Computed values

tetragonal Mg2Ir2Zn (P4/mbm)
functional: r²SCAN
imaginary part of the interband dielectric function at 3 eV: 13
imaginary part of the interband dielectric function at 5 eV: 8.1

monoclinic Ni5Pt6Al (C2/m)
functional: r²SCAN
ρ × λ (worst axis): 11.5 ×10⁻¹⁶ Ω m²
transport spin polarization: 52 %

orthorhombic LuNi (Pnma)
functional: r²SCAN
ρ × λ (worst axis): 24.4 ×10⁻¹⁶ Ω m²

tetragonal AgTeSe2 (I4mm)
functional: r²SCAN
reflectance (λ = 450 nm): 74 %
reflectance (λ = 550 nm): 72 %
reflectance (λ = 633 nm): 72 %
reflectance (λ = 650 nm): 74 %

Rb5LiNiSi2O8 (C2/c)
functional: r2SCAN+U
band gap pressure coefficient: 10.9 meV/GPa
theoretical bandgap volume deformation potential αV: -0.40 eV
theoretical volume deformation potential of the minimum direct band gap: -0.42 eV
hydrostatic bulk modulus: 36.6 GPa

monoclinic C14H20Br3IN2 (C2/c)
functional: r2SCAN+rVV10
I 5p orbital occupancy per atom: 4.8
occupied I 5p band center relative to the valence band maximum: -1.37 eV
Br 4p orbital occupancy per atom: 5.5
occupied Br 4p band center relative to the valence band maximum: -0.98 eV

tetragonal MnRuIr2 (I4/mmm)
functional: r²SCAN
V/N: 13.8 Å³ per atom

orthorhombic SrCa2CrF8 (Pmmm)
functional: HSE06
theoretical Eg^dir: 3.99 eV